Formula & Symmetry & Case & Functional & Remark & Result \\
\hline
β-Si3N4(0001) with 6.0 Cl and 6.0 NH per nm² & - & recoil ejection of SiCl from the surface, kick along the outward normal to the group SiCl as a whole, which has 3 Si-N bonds to the surface and whose Si lies 1.80 Å below the highest atom, 1.50 nm² cell at 0 K, one trajectory after a recoil of 33.22 eV, the departing fragment being the kicked atoms with any ligands that hung on them, less any that have broken away & r²SCAN molecular dynamics & - & M_frag (atomic spheres) at 5.39 fs 0.00 Bohr magnetons; M_frag (atomic spheres) at 10.87 fs 0.00 Bohr magnetons; M_frag (atomic spheres) at 16.49 fs 0.30 Bohr magnetons; M_frag (atomic spheres) at 23.2 fs 0.07 Bohr magnetons; M_frag (atomic spheres) at 29.08 fs 0.00 Bohr magnetons; M_frag (atomic spheres) at 36.12 fs 0.01 Bohr magnetons \\
bare (111)-oriented aluminum surface & - & ordered monolayer of C6H6O (R-OH → RO* + ½ H2, R = phenyl), 4.84 molecules per nm², 2 per cell & rev-vdW-DF2 & this kind of calculation missed its lab check; such tilts were far too large & average tilt of the tails away from the perpendicular to the surface 19 ° \\
AlN(10-10) surface with each top-layer Al capped by one NH2 and each top-layer N by one H & - & band of the N-H stretch of weakly hydrogen-bonded NH bonded to Al and Hf (one mode per cell) at the reacting site after the step N-H* + Hf(NMe2)4 → N-Hf(NMe2)3* + HNMe2, 0.9 nm² cell & rev-vdW-DF2 & the product may have lower forms & average length of the stretching bonds 1.033 Å \\
Ni3Si & Pm-3m & I bound to the Si vacancy, I next to 12 Ni & r2SCAN & - & q_Bader(I) 0.03 e; Bader atomic volume of iodine 16.6 Å3 \\
a-SiO_x with x = 1.75 (simulation cell: Si40O70) & - & reaction Si-Si + NH3 → Si-NH2 + H-Si of one molecule with one Si-Si bond, at one 2.3 Å bond picked for a low product, with the attacked Si bonded to 3 O and 1 Si, and the leaving Si to 3 O and 1 Si at angles of 110°, 110° and 111° to the bond & PBE0-D3(BJ) on r²SCAN+rVV10 geometries & the glass is a bond-switching model & calculated electronic gap of the cell at k = 0 before the gas molecule enters 6.37 eV; calculated Γ-point electronic gap of the cell in the initial state (molecule in place, not yet reacted) 6.32 eV; calculated transition-state band gap at Γ 6.31 eV; calculated Γ-point electronic gap of the cell in the reaction's final state 6.33 eV \\
the aqueous equilibrium [VO(H2O)5]²⁺ + C2H3O2⁻ ⇌ [VO(C2H3O2)(H2O)4]⁺ + H2O & - & ligand, in any protonation state: acetate & ωB97M-V/SMD//B3LYP-D4 with 12 explicit outer waters & this method missed its lab check; the method's mean absolute error on like measurements is 2.5 log units; a structure keeps a stray imaginary mode & log10 K_assoc at T = 25 °C 5.1; standard-state reaction Gibbs free energy (25 °C) -29.0 kJ mol⁻¹ \\
ZnO & - & Ru at the Zn position, net spin 1 μB at charge +3 and 0 μB at charge +2 & HSE06 & - & ΔQ in the one-dimensional configuration coordinate diagram (+3/+2) 2.34 amu^½ Å; ΔR_max between charge states +3 and +2 0.16 Å \\
monoclinic (P21/c) HfO2 with Sr on 6.25% of the cation sites and Nb on 12.5% of the cation sites & - & stress-free, one quasi-random Hf26Nb4Sr2O64 cell & PBEsol & not checked against measurements & pseudocubic lattice parameter, shortest axis 5.119 Å; intermediate pseudocubic lattice constant 5.194 Å; longest pseudocubic lattice parameter 5.271 Å \\
one Bi adatom at the triangular-microfaceted B step of the Ir(111) surface & - & - & r²SCAN+rVV10 & the program warned about an electronic state & step attachment energy at the ascending step edge, relative to the terrace (negative if bound to the step) -0.628 eV \\
initially bare Nb(110), after adsorbing 9.8 O per nm² & - & 0.92 nm² cell & r²SCAN+rVV10 & this method missed its lab check on level shifts & vacuum level relative to the Fermi level 4.67 eV; ΔΦ relative to the unmodified surface -0.02 eV \\
OsAl & Pm-3m & vacancy-assisted Si migration, on Al's site, paired with a vacancy of Al & RPBE on r²SCAN geometries & the same calculation in r2SCAN missed its lab check; an upper bound & activation energy of diffusion at a fixed vacancy concentration 3.44 eV \\
SiH2Cl2* → SiHCl2* + H* reaction on CO-precovered (6.2 CO/nm²) RuSi(110) of CsCl type with Ru/Si termination & - & 0.97 nm² cell & harmonic transition-state theory on rev-vdW-DF2 & this method missed its lab check on clean surfaces' barriers & log10 kf(200 °C) in s⁻¹ 6.3; log10 kf(300 °C) in s⁻¹ 7.5; log10 kf(400 °C) in s⁻¹ 8.3; log10 kb (s⁻¹ per site, unit coverages) at 300 °C 4.5; log₁₀ of the reaction probability per gas-surface collision at 300 °C, without blocking by the layer -0.2 \\
monoclinic ZrO2 & P21/c & pair made of Cl at the O position and Al at the Zr position, charge -1, spin 1/2, on the O site with 3 Zr at a mean 2.09 Å, about C1 symmetry, nucleus: Zr with 7 O at 2.05 to 2.31 Å, 5.65 Å from the atom with the most spin & r²SCAN on HSE06 geometries & hardly checked against measurements for such a metal; much of the isotropic part may be the PAW potential's error; the isotropic part is numerically unsure by about 3 MHz; the orbital term is left out, and may be large; the isotropic part lacks core polarization; in a test radical the isotropic part was over 25% off the all-electron value & ⁹¹Zr isotropic hyperfine coupling constant -5.40 MHz \\
a shorted capacitor of tetragonal (P4mm) PbZr0.5Ti0.5O3 (001) between Rh-ended RhAl(001) electrodes & - & 17 cation planes thick, ending in PbO, ordered alloy, CsCl-type RhAl strained to fit the film, abrupt single-domain model, at the interface that the polarization points toward & r²SCAN+rVV10 & not checked against measurements; the electrode is strained by up to 5.2% & distance along the interface normal from the film's last cations to the 1st electrode layer 2.50 Å; rumpling of the electrode's first atomic plane 0.15 Å; areal charge density σ of the nearer electrode half from Bader analysis -1.13 e/nm²; average Bader charge of the film's outermost O atoms -1.21 e; maximum height of the film's O atoms above its outermost cation plane -0.14 Å \\
B_Si–H complex near the interface of HfO2/SiO2 on Si0.75Ge0.25(001) strained to Si & - & 7.3 Å into the Si0.75Ge0.25 from interface 1, the upper (001) face of Si0.75Ge0.25 against SiO2 & HSE06 & one site in one model; not checked against measurements & E_pass (vs. H2 molecules, EF at Si0.75Ge0.25 midgap, exothermic if negative) 0.67 eV \\
amorphous In-Zn oxide (In:Zn = 5:1) & - & O atom (bonded to 4 In; 3.94 Å from the defect) at interstitial H (charge +1; as a hydroxyl; nearest metals Zn at 2.3 Å, In at 2.4 Å, In at 2.4 Å, In at 2.6 Å and In at 3.7 Å) & r2SCAN & such values missed their lab check; a learned potential made the glass & nuclear quadrupole coupling constant C_Q of ¹⁷O 2.00 MHz; EFG tensor asymmetry 0.42 \\
amorphous InGaZnO_x (In/Ga/Zn molar ratio 10/1/1) & - & O atom (bonded to 2 In and 1 Ga; 3.10 Å from the defect) at interstitial H (charge -1; as H on metal; nearest metals In at 1.8 Å, Ga at 2.3 Å, In at 2.9 Å, In at 2.9 Å and In at 3.7 Å) & r2SCAN & such values missed their lab check; a learned potential made the glass; usually not the lowest form at this charge & nuclear quadrupole coupling constant C_Q of ¹⁷O 5.19 MHz; EFG tensor asymmetry 0.21 \\
Ga–O bond rupture by aqueous H3PO4 attack on gallium silicate modeled as the [Ga(OH)3–OSi(OH)3]⁻ cluster & - & 3 further explicit waters, etchant at 1 mol/L, a path on which the metal first binds the new group & ωB97M-V/C-PCM//B3LYP-D4 & this method missed its lab check; includes the metal's uptake of water; the metal may hold too few waters; forms with a further bridge, which can be much lower, were left out & Gibbs free energy of the first intermediate (bond intact, new non-water ligand on the metal) relative to the separated reactants at 25 °C -58.3 kJ mol⁻¹; product-complex free energy at 25 °C, referenced to the free reactants -38.3 kJ mol⁻¹ \\
gaseous B(NMe2) & - & name: (dimethylamido)boron & G0W0@ωB97X-D3(BJ)//ωB97X-D3(BJ) & - & binding energy of the occupied level numbered 1 from the HOMO, degenerate sets counted once 8.7 eV; binding energy of the occupied level numbered 2 from the HOMO, degenerate sets counted once 10.5 eV; binding energy of the occupied level numbered 3 from the HOMO, degenerate sets counted once 14.4 eV; binding energy of the occupied level numbered 4 from the HOMO, degenerate sets counted once 15.0 eV; binding energy of the occupied level numbered 5 from the HOMO, degenerate sets counted once 16.4 eV; binding energy of the occupied level numbered 6 from the HOMO, degenerate sets counted once 16.6 eV \\
TaC & Fm-3m & P bound to the Ta vacancy, P next to 3 C & RPBE on rescaled r²SCAN geometries & not checked against measurements; the small cell strains the interstitial, raising its energy & vacancy trapping energy of interstitial phosphorus neglecting zero-point energy (positive when trapping is favorable) 5.84 eV; P–vacancy binding energy (relative to interstitial P, positive for attraction, with r2SCAN ZPE correction) 5.86 eV \\
the gas-phase abstraction Nb(CH3)3Cl2 + O → Nb(CH2)(CH3)2Cl2 + OH & - & - & ωB97X-D3(BJ) & a species has a lower, rearranged form & Hirshfeld partial charge on the Nb atom of the first product 0.76 e \\
TaN & P-6m2 & cleavage through a sheet of Pt on Ta sites in the (10-10) plane, WC-type structure, 2.95 Pt per nm² or 1 per 4 primitive cells of the plane, neutral cell, cut between atomic planes 1.70 Å apart, with N outermost on one side and Ta on the other, with Pt on the relaxed surface after cleaving, on the side cut with Ta outermost & r2SCAN & r2SCAN probably overstates the clean faces' magnetism & q_Bader(Pt) -0.84 e; nearest Pt–N separation 2.122 Å; z(Pt) − z(topmost host atom) -1.49 Å \\
gas-phase H2S activation by RhCl(CO) through oxidative addition to yield RhH(SH)Cl(CO) & - & - & r²SCAN-D4//ωB97X-D3(BJ) & the same calculation in ωB97M-V missed its lab check on activation energies & enthalpy barrier at 298 K with respect to the free reactants on the singlet potential energy surface -116.3 kJ mol⁻¹ \\
hafnon (HfSiO4) & - & pair made of a Si-on-Hf antisite defect and B at the Si position, charge -2, spin 1/2, about Cs symmetry, nucleus: O with 1 B at 1.54 Å, 1 Si at 1.75 Å and 1 Hf at 2.20 Å, 1.75 Å from the atom with the most spin, mean of 2 alike & DD-PBE0 on HSE06 geometries & - & a_iso(¹⁷O) -15.6 MHz; ¹⁷O anisotropic HFCC A_aniso (A∥ = A_iso + 2A_aniso) -5.79 MHz; ¹⁷O quadrupolar coupling constant CQ 4.81 MHz; net unpaired spin inside the atomic Voronoi polyhedron 0.030 electrons \\